Computed values

We ran r²SCAN+rVV10 on the band of the N-C stretch of CH3 bonded to N (mixed with the C-C stretch of CH3 bonded to C; skeletal bend at Hf bonded to three N and O; the lower in wavenumber of 2 such; one mode per cell) at the reacting site after the step O-H* + Hf(NEtMe)4 → O-Hf(NEtMe)3* + HNEtMe on Ge(100)-(2×1), with one OH and one H on each dimer, and every OH on the same side of the row (1.3 nm² cell) (remark: not checked against measurements; this method's intensities are noisy on Si and Ge, and weak ones by twofold or more; the product may have lower forms) and found that its infrared intensity (per cell, field normal to the surface) is 3.3 km/mol. When an In atom (bonded to 6 O; to 5 O without the defect; 2.98 Å from the defect) at an O vacancy (charge +2; the missing O was bonded to 2 In and 2 Ga; nearest metals In at 2.2 Å, In at 2.5 Å, Ga at 2.5 Å, Ga at 2.6 Å and In at 3.0 Å) in amorphous InGaZnO_x (In/Ga/Zn molar ratio 2/1/1) is calculated with r²SCAN (remark: such values missed their lab check, which had only other elements; a learned potential made the glass; includes a lasting rearrangement of the glass), the quadrupole coupling C_Q of ¹¹⁵In is 111 MHz and the field-gradient asymmetry η is 0.24. When Al-substituted polar orthorhombic ZrO₂ with Al on 6.25% of cation sites and 1.56% of the O sites vacant to compensate it (epitaxially strained to the (111) plane of the polar phase at 0% biaxial strain, in its own lowest-energy orientation, single Zr₃₀Al₂O₆₃ SQS) is calculated with r²SCAN (remark: not checked against measurements), the shortest edge of the pseudocubic cell is 5.054 Å, the middle edge of the pseudocubic cell is 5.072 Å and the longest edge of the pseudocubic cell is 5.285 Å. When a Cr interstitial in alpha-Si₃N₄ in P31c is calculated with r²SCAN (remark: this charge state isn't settled), the Bader charge of the Cr atom (defect charge -2) is 0.06 e.